monoclinic In2ScBN4 [Cm, No. 8] was studied in DFT (PBEsol) (remark: doubtful), where its formation energy equals -0.37 eV/atom.
Within PBE+D3(BJ), Ti2Se3S [Cm] is found to have a density of 5.062 g/cm³, a mean distance to the nearest neighbour of 2.471 Å, a lattice constant a of 13.05 Å, a lattice constant b of 3.444 Å, a lattice constant c of 5.979 Å and a β of the conventional cell of 117.1 °.
Within PBEsol+U, BaSnTi2O6 [Pmm2] (remark: doubtful) is found to have an electron effective mass of 0.88 m_e.
Within DFT (PBE), PbSrTi2O6 [P4/mmm] is found to have a formation energy of -2.73 eV/atom.
HfGe2SiO8 [Pm] (+1.6% biaxial strain in the (001) plane) was studied in r2SCANh, where its theoretical band gap equals 3.37 eV.
rhombohedral In2NAs [R3m, No. 160] (uniaxial [0001] strain of -2%) was studied in DFT-LDA, where its density of states within about 0.2 eV of the Fermi level equals 0.132 states/eV per atom.
Within rev-vdW-DF2, rhombohedral zinc iodide (ZnI2) [R-3m, No. 166] is found to have a volume of 32.1 Å³/atom.
Within DFT (PBEsol), tetragonal tantalum germanide (TaGe2) [I4/mmm, No. 139] (uniaxial [100] strain of +3%, laterally clamped) is found to have a mean distance to the nearest neighbour of 2.763 Å, a shortest distance from Ge to its first shell of neighbours of 2.756 Å and a longest distance from Ge to its first shell of neighbours of 2.844 Å.